Calculated properties

* In5Ga3As8 (space group Pmm2), Pmm2 order with 54% unlike pairs: optB88-vdW (remark: doubtful: it includes the strain energy of another functional's geometry) energy relative to the Pmm2 order with 38% unlike pairs 0.074 meV/atom